DFT results

At the PET-OMat-S+D3(BJ) (machine-learned potential) level, PbCd2SSe2 [Cm] shows a formation energy from the elements of -0.49 eV/atom.
According to rSCAN, Zr5Cu2Al [I4/mmm] (remark: doubtful: it includes the strain energy of another functional's geometry) has a formation energy from the elements of -0.21 eV/atom.